Computed values

triclinic Mg₂Cu₄Si₂S₂SbTe₅ in P1, triclinic, dopant pair: middle by r2SCAN -> defect pairing energy (negative when pairing is favourable) -0.079 eV
Fe25Ir2 in I4/mmm, middle pair by HSE06 (remark: doubtful: it includes the strain energy of another functional's geometry) -> defect pairing energy (negative when pairing is favourable) 39.70 eV
trigonal La₅ZrZn₆Sn₆ in P31m, trigonal, two dopants in close proximity by HSE06 (remark: doubtful: it includes the strain energy of another functional's geometry) -> defect pairing energy (negative when pairing is favourable) -0.542 eV
triclinic W₃AgRh₈ in P1, triclinic, two dopants in close proximity by vdW-DF3-opt1 (remark: doubtful: it includes the strain energy of another functional's geometry) -> defect pairing energy (negative when pairing is favourable) -0.115 eV
Ta4BiS7 in R-3m, far pair by PET-OMAD-S (machine-learned potential) (remark: doubtful: it includes the strain energy of another functional's geometry) -> defect pairing energy (negative when pairing is favourable) -0.053 eV
Nb7ReRh8 in Fmmm, close pair by r2SCAN+SOC (remark: doubtful: it includes the strain energy of another functional's geometry) -> defect pairing energy (negative when pairing is favourable) 0.481 eV
monoclinic Ag₄Cu₄Ti₂SeS₇ in Cm, monoclinic, dopant pair: middle by vdW-DF3-opt1 (remark: doubtful: it includes the strain energy of another functional's geometry) -> defect pairing energy (negative when pairing is favourable) -0.026 eV
Ge2MgSb7Te14 in P3m1, middle pair by rVV10 (remark: doubtful: the reference from which the result counts may be unsound) -> defect pairing energy (negative when pairing is favourable) 0.086 eV